Calculated properties

[ωB97M-V//r2SCAN+rVV10] N2O adsorbed on bare Si(100), with buckled dimers (p(2×2)), coverage 0.85 per nm², reacted: split into N2 (unbound) and O (on Si), 1 N-O bond opened (remark: the same calculation in r2SCAN+rVV10 missed its lab check; other products may be lower): E_ads for reactive adsorption from the gas phase (negative if exothermic) = -5.11 eV